First-principles data

[r²SCAN+rVV10] rhombohedral Hg5 S1 Te4 (R3m): elongation of the equilibrium shape = 1.1, flatness of the equilibrium shape = 1, share of the equilibrium shape on its main form of face = 54 %, mean surface energy of the equilibrium shape = 0.24 J/m², formation energy of a 5 nm particle = -0.078 eV per atom, sphericity of the equilibrium shape = 0.90
[r2SCAN] tetragonal B1 Pt3 U1 (P4mm) (remark: the magnetic order is undecided): magnetic moment = 0.48 μB per atom
[r²SCAN+U] trigonal Ba1 Ca2 O8 V2 (P-3): formation energy = -2.95 eV per atom
[band alignment (HSE06, as a correction to r²SCAN+rVV10)] Bi3SbO7 (P-1), (110) surface: margin for making hydrogen at pH 7 by HSE06 = 2.48 eV, margin for making oxygen at pH 7 by HSE06 = -0.12 eV, limiting margin for splitting neutral water by HSE06 at the most stable face = -0.12 eV
[r²SCAN+U] tetragonal Ge1 O4 V1 (I41md): shear modulus = 142 GPa, Young's modulus = 360 GPa
[RPBE] tetragonal Mg1 Y3 Zn4 (110) surface (P4/mmm): adsorption energy of H by RPBE = -0.62 eV, adsorption energy of OH by RPBE = -2.01 eV, adsorption energy of H less that of OH by RPBE = 1.38 eV
[r2SCAN] cubic scandium monotelluride (Fm-3m), spin polarisation off: calculated band gap = 0.00 eV
[r²SCAN+rVV10] hexagonal Al5 Cd1 (P6/mmm): calculated band gap = 0.00 eV
[HSE06] monoclinic Ag4 P2 S7 (C2/c): calculated least direct gap = 2.97 eV, calculated band gap with spin-orbit coupling = 2.90 eV
[PBEsol] Chevrel-phase Mo3Te4: calculated band gap = 0.00 eV; vs observed: band gap 0 eV (hR15, a metal, no gap)
[r²SCAN+rVV10] ScGeTe3 (P-31m): bulk modulus = 26 GPa
[r²SCAN+U] tetragonal Co8 Hg1 Nb8 O48 Sr15 (001) surface (I-4), spin polarisation off: surface energy = 1.33 J/m²
[r2SCAN] orthorhombic B1 Co1 W1 (Pnma), H interstitial: binding energy of one added H atom = -0.98 eV, volume that one added H atom takes up = 2.2 Å³, change of the cell's net moment with one H atom added = 0.00 μB
[r2SCAN] monoclinic dysprosium tantalate (P2/c): density = 9.21 g/cm³, energy above competing phases = -67 meV/atom
[RPBE] cubic Al3 Co4 Fe1 (110) surface (Im-3m), slab: large: adsorption energy of O by RPBE = -0.534 eV
[r²SCAN+rVV10] tetragonal Se2 V5 (I4/mmm): volume = 15.7 Å³ per atom